Calculated properties

formula, symmetry, case, method, remark, result
an extra K atom in porous organosilicate glass (SiCOH) with two methyl groups to three Si, -, "charge 0, mean over cells' lowest sites", PBEsol on r²SCAN geometries, not checked against measurements; the glass is a bond-switching model; charge or spin leaves the guest in some cells, solution energy relative to bulk K 0.50 eV; incorporation energy relative to an isolated K atom -0.43 eV
W, No. 229, "Br–vacancy complex, Br coordinated by 14 W, vacancy formation energy included, Br referenced to gas-phase Br2", PBEsol on rescaled r²SCAN geometries, not checked against measurements, heat of solution without zero-point correction 4.01 eV; impurity solution energy after r2SCAN zero-point correction 4.01 eV
TiAl3, I4/mmm, Mo on Ti's site, DFT (r2SCAN), not checked against measurements, "E_sol(Mo), μ_Mo = E_bulk(Mo), μ_Ti = E_bulk(Ti) 0.12 eV"
RuTi, No. 221, Cu substituting for Ti, optB86b-vdW on r²SCAN geometries, not checked against measurements; may not be converged with the cell's size, "E_sol(Cu), μ_Cu = E_bulk(Cu), μ_Ti = E_bulk(Ti) 1.66 eV"
Ru, P63/mmc, "interstitial N, most stable site, N next to 6 Ru, N taken from NH3 with release of H2", r²SCAN+rVV10 on rescaled r²SCAN geometries, the same calculation in r2SCAN missed its lab check on heats of solution, heat of solution without zero-point correction 2.73 eV; impurity solution energy after r2SCAN zero-point correction 2.30 eV
amorphous-phase HfAl2O5, -, "one H2O molecule, energetically preferred site in one glass model, centered 2.27 Å from the nearest atom of the unperturbed network, closest approach H–O at 1.44 Å", r²SCAN+rVV10, "not checked against measurements; a learned potential made the glass; for the intact gas, which may also react with the glass", "solution energy (relative to the free gas, negative if bound) -0.48 eV; zero-point energy correction to the solution energy 0.12 eV"
Al atom inserted into amorphous LaAlO3, -, "charge +1, Fermi level at the gap centre, ⟨lowest-energy site⟩ averaged over the simulation cells", PBEsol on r²SCAN geometries, not checked against measurements; a learned potential made the glass, solution energy relative to bulk Al -0.36 eV; incorporation energy relative to an isolated Al atom -4.16 eV
Ti, No. 194, Ag at an interstitial site, DFT (r2SCAN), not checked against measurements; it pushes an atom of Ti off its site, solution energy of Ag relative to bulk Ag 2.77 eV
Zn atom inserted into amorphous LaAlO3, -, "net charge 0, mean of per-cell minimum-energy sites", PBEsol on r²SCAN geometries, not checked against measurements; a learned potential made the glass, solution energy relative to bulk Zn 1.59 eV; incorporation energy relative to an isolated Zn atom 0.01 eV
WC, No. 187, "Si substituting for W, chemical potentials bounded by the elemental phases or spontaneous vacancy formation, competing compounds not considered", optB86b-vdW on r²SCAN geometries, not checked against measurements, dissolution energy of Si from bulk Si (W-rich) 4.34 eV; dissolution energy of Si from bulk Si (C-rich) 3.85 eV
Ta atom inserted into amorphous MoN, -, "geometry-optimized from the largest cavities, site average", RPBE on r²SCAN geometries, not checked against measurements; a learned potential made the glass, solution energy relative to bulk Ta -1.02 eV
Mo2N, No. 141, Al at an interstitial site, RPBE on r²SCAN geometries, "not checked against measurements; the host's order may not be its lowest; the perfect host can distort, which makes this less sure; the ideal crystal is unstable in this method; a lower, rearranged form of the interstitial may be missing; a lower, disordered structure isn't counted; it pushes an atom of N off its site", solution energy of Al relative to bulk Al 4.65 eV
carbon-bridged OSG (SiCOH) with bridging CH2:O = 1:3 (model Si32C16O48H32), -, "one H2 molecule, min.-energy site, 1 cell, d(center–nearest atom) = 2.55 Å in pristine glass, min. contact d(H···H) = 2.56 Å", rev-vdW-DF2 on r²SCAN+rVV10 geometries, not checked against measurements; the glass is a bond-switching model, "solution energy (relative to the free gas, negative if bound) -0.12 eV"
NiSi, Pnma, interstitial Ti, RPBE on r²SCAN geometries, not checked against measurements; it pushes an atom of Ni off its site, solution energy of Ti relative to bulk Ti 1.61 eV
Na atom inserted into amorphous SiO2, -, "charge +1, Fermi level at the gap centre, ⟨lowest-energy site⟩ averaged over the simulation cells", DFT (r2SCAN), not checked against measurements; a learned potential made the glass, solution energy relative to bulk Na -1.80 eV; incorporation energy relative to an isolated Na atom -2.88 eV
extra Ca atom in amorphous fluorosilicate glass (SiOF) with 7% F, -, "charge +1, Fermi level at the gap centre, ⟨lowest-energy site⟩ averaged over the simulation cells", r²SCAN+rVV10 on r²SCAN geometries, not checked against measurements; the glass is a bond-switching model; charge or spin leaves the guest in some cells, solution energy relative to bulk Ca -0.98 eV; incorporation energy relative to an isolated Ca atom -3.22 eV